compound  case  method  remark  result
a free-standing (112) film of 8 cation layers cut from tetragonal (P42/nmc) Hf0.5Zr0.5O2  indexed on a 3.6 × 3.6 × 5.2 Å cell, Hf and Zr in alternate planes, with 3 H2O taken up on each face per 37 Å² cell  LDA on r2SCAN+rVV10 geometries  the same calculation in r2SCAN+rVV10 missed its lab check; it may have no barrier to the lower form; rough, as the bare film leaves this phase; only metastable  ΔE per adsorbed H2O with respect to the clean film (negative when adsorption is favored) -1.638 eV
substrate-free film comprising 5 (111) cation planes of the cubic HfO2 crystal (P-43m)  with 4 H2O taken up on each face per 44 Å² cell  LDA on r2SCAN+rVV10 geometries  the same calculation in r2SCAN+rVV10 missed its lab check; the film left that phase as it relaxed, and what it became depends on the search; the bare film was held to its symmetry  ΔE per adsorbed H2O with respect to the clean film (negative when adsorption is favored) -1.435 eV
substrate-free ZrO2 film with a thickness of 8 cation layers, cut parallel to the (011) plane of the polar Pca21 crystal  polar axis c, with 2 × (O replaced by 2 F) on each face per 38 Å² cell  LDA on r2SCAN+rVV10 geometries  not checked against measurements; includes the effect of the field from its faces' net charge; it may have no barrier to the lower form; rough, as the bare film leaves this phase; only metastable  reaction energy ΔE_r of the pristine film with HF, releasing H2O, per O replaced by 2 F (negative if favourable) -2.005 eV